Q: What does r²SCAN+rVV10 give for Y2SiO5 (20-1) (C2/c) on CuGaS2 (110) (I-42d)?
A: The ideal work of separation (W_sep) is 0.807 J m⁻², the shortest interatomic distance across the interface is 1.83 angstrom and the interface dipole potential is -1.49 eV.

Task: estimate the r²SCAN+rVV10 result for LuTaO4 (11-1) (P2/c) on Ca4Bi2O (001) (I4/mmm).
Answer: ideal work of separation (W_sep) 0.703 J m⁻², shortest interatomic distance across the interface 2.29 angstrom and interface dipole potential -0.129 eV

Task: estimate the r²SCAN+rVV10 result for Fm-3m Ag(111) on C2/c SnNb2O6(100) (remark: this method failed a lab check: work of separation).
Answer: ideal work of separation (W_sep) 0.555 J m⁻²

Task: estimate the r²SCAN+rVV10 result for Pm-3m LiTl(100) on Fm-3m Cu(100).
Answer: ideal work of separation (W_sep) 1.99 J m⁻², shortest interatomic distance across the interface 2.62 angstrom and contact potential -0.564 eV

Task: estimate the r²SCAN+rVV10 result for Fd-3m ZnFe2O4(100) on I4/mmm K2UO4(001).
Answer: ideal work of separation (W_sep) 1.30 J m⁻², shortest interatomic distance across the interface 1.83 angstrom and interface dipole potential 2.77 eV

Task: estimate the r²SCAN+rVV10 result for FeAl3Si2 (001) (Pbcn) on Al (100) (Fm-3m).
Answer: ideal work of separation (W_sep) 2.09 J m⁻², shortest interatomic distance across the interface 2.44 angstrom and contact potential 0.326 eV

Task: estimate the r²SCAN+rVV10 result for Li (110) (Im-3m) on Ni3C (01-12) (R-3c).
Answer: ideal work of separation (W_sep) 2.63 J m⁻², shortest interatomic distance across the interface 2.38 angstrom and contact potential -1.33 eV

Task: estimate the r²SCAN+rVV10 result for SiC (100) (F-43m) on Ba2PbO4 (001) (I4/mmm).
Answer: ideal work of separation (W_sep) 3.23 J m⁻², shortest interatomic distance across the interface 1.61 angstrom and interface dipole potential 2.98 eV

Q: What does r²SCAN+rVV10 give for Pt (111) (Fm-3m) on MoP (0001) (P-6m2)?
A: The ideal work of separation (W_sep) is 5.34 J m⁻², the shortest interatomic distance across the interface is 2.53 angstrom and the contact potential is 1.61 eV.

Task: estimate the r²SCAN+rVV10 result for Pnma GdGaO3(001) on P21/c LaTaO4(100), fit 2.
Answer: ideal work of separation (W_sep) 1.68 J m⁻², shortest interatomic distance across the interface 2.27 angstrom and interface dipole potential 0.738 eV

Task: estimate the r²SCAN+rVV10 result for Nb2B3 (010) (Cmcm) on RuSi (110) (P213) (remark: this method failed a lab check: work of separation).
Answer: ideal work of separation (W_sep) 4.31 J m⁻²

Q: What does r²SCAN+rVV10 give for HoHg (110) (Pm-3m) on Sc2Si2O7 (110) (C2/m), fit 2 (remark: this method failed a lab check: work of separation)?
A: The ideal work of separation (W_sep) is 1.56 J m⁻².

Q: What does r²SCAN+rVV10 give for Nb5Si3 (110) (I4/mcm) on ZnO2H2 (001) (P212121), fit 2 (remark: this method failed a lab check: work of separation)?
A: The ideal work of separation (W_sep) is 2.25 J m⁻².

Q: What does r²SCAN+rVV10 give for Im-3m Ta(110) on I41/a BaAu2O4(110), fit 3 (remark: this method failed a lab check: work of separation)?
A: The ideal work of separation (W_sep) is 6.09 J m⁻².

Task: estimate the r²SCAN+rVV10 result for P63/mmc NbSe2(0001) on C2/m As2Te3(100) (remark: this method failed a lab check: work of separation).
Answer: ideal work of separation (W_sep) 0.256 J m⁻²

Task: estimate the r²SCAN+rVV10 result for Pm-3m LaZn(100) on Ibam SiSe2(010) (remark: this method failed a lab check: work of separation).
Answer: ideal work of separation (W_sep) 2.42 J m⁻²